{"formula": "AlHg3CuO5", "sg": "P-3m1, trigonal", "xc": "r2SCAN+rVV10", "remark": "the magnetic order is undecided", "net spin moment [Bohr magnetons per atom]": 0.06}
{"formula": "VTi3N4", "sg": "Cmmm, orthorhombic", "xc": "r²SCAN", "net spin moment [Bohr magnetons per atom]": 0.00}